First-principles data

* InGaZnO₄ in the amorphous state, Zn atom (bonded to 4 O; to 5 O without the defect; 3.73 Å from the defect) at interstitial H (charge -1; as H on metal; nearest metals Zn at 1.7 Å, In at 1.8 Å, Zn at 2.8 Å, In at 2.8 Å and Ga at 2.9 Å): HSE06 on r2SCAN geometries (remark: such values missed their lab check; a learned potential made the glass; usually not the lowest form at this charge; the sign means little, as η is near 1) ⁶⁷Zn quadrupolar coupling constant C_Q -29.9 MHz